Q: What does PBEsol give for the band of the symmetric C-H stretch of CH3 bonded to Si (2 modes per cell) at the reacting site after the step O-H* + SiMe3(OEt) → O-SiMe2(OEt)* + CH4 on amorphous SiO2 with 4.1 OH per nm² (1.5 nm² cell) (remark: not checked against measurements; one small patch, and a learned potential made the glass; the product may have lower forms)?
A: The infrared intensity (per cell, field normal to the surface) is 1.0 km/mol.